Calculated properties

- monoclinic platinum aluminum germanide (Pt4Al3Ge) in Pm, no. 6: PET-OMAD-S (machine-learned potential) Voigt–Reuss–Hill shear modulus 45.07 GPa, Hill-averaged Young's modulus 123.0 GPa, maximum phonon frequency at Γ (simulation cell) 343.6 1/cm, polycrystalline Poisson's ratio ν (Hill average) 0.364, v_L (polycrystal) 4.136 km/s, transverse acoustic velocity v_T in polycrystalline form 1.910 km/s
- KCaScF6 in P-6: PBEsol (remark: doubtful) reciprocal of the direction-averaged inverse hole effective mass 5.576 m₀